IrAg3I2F6 [C2/m] was studied in r²SCAN, where its states at Fermi level with spin-orbit coupling equals 0.26 per eV per atom.

Within r²SCAN, monoclinic Y$_{5}$Os$_{4}$Si$_{14}$ [P2$_{1}$/c] is found to have a states at Fermi level with spin-orbit coupling of 0.33 per eV per atom and a cohesive energy with spin-orbit coupling of 5.74 eV/atom.